r2SCAN on HSE06 geometries gives Ga on Al's site next to Mg on Al's site in α-Al2O3 (space group R-3c) (charge 0, spin 1/2, about C1 symmetry, nucleus: O with 2 Al at 1.84 to 1.95 Å and 1 Mg at 2.02 Å, with the most spin) (remark: in a test radical the isotropic part was over 25% off the all-electron value) an isotropic part of the ¹⁷O hyperfine tensor of -76.0 MHz and an A_dip(¹⁷O) (A∥ = A_iso + 2A_dip) of -94.7 MHz.
DFT-HSE06 predicts that Hf-site Tc in monoclinic HfO2 (space group P21/c) (charge 0, spin 3/2, about C1 symmetry, nucleus: O with 3 Hf at 2.07 to 2.13 Å, 2.71 Å from the atom with the most spin) has an isotropic part of the ¹⁷O hyperfine tensor of -7.11 MHz, an A_dip(¹⁷O) (A∥ = A_iso + 2A_dip) of -2.11 MHz, a nuclear quadrupole coupling constant of ¹⁷O of 1.71 MHz, a η_Q of 0.38, a net unpaired spin inside the atomic Voronoi polyhedron of 0.040 electrons and a N_s↑ − N_s↓ in the atom's PAW sphere of 0.003 electrons.